crystal, symmetry, system, functional, remark, formation energy E_f [eV]
cubic potassium titanium ruthenium oxide K2TiRuO6, #225, "neutral B at an interstitial site, pure-element reservoirs, 40-atom supercell", HSE06, doubtful: it includes the strain energy of another functional's geometry, -4.93
Ca2AgZn4Ge3, P-4m2, "neutral Ge vacancy (4-fold site), 30-atom cell, from the pure elements", MACE-MPA-0 (machine-learned potential), -, 1.13
monoclinic Ta2W2SSe7, #6, "neutral Cu at an interstitial site, pure-element reservoirs, 24-atom supercell", vdW-DF-cx, doubtful: it includes the strain energy of another functional's geometry, 0.29
trigonal La-Au-Al compound La2Au6Al, #164, "neutral H at an interstitial site, pure-element reservoirs, 27-atom supercell", PBEsol, -, 0.98